First-principles data

formula & symmetry & method & shear modulus of elasticity [GPa] & Young's modulus [GPa] & Poisson's ratio ν & mass density [g cm⁻³] & K [GPa] & Ranganathan–Ostoja-Starzewski anisotropy index \\
\hline
Ti$_2$IrS$_6$ & C2/m & r²SCAN+rVV10 & 22.7 & 57.9 & 0.27 & 4.66 & 35.2 & 5.0 \\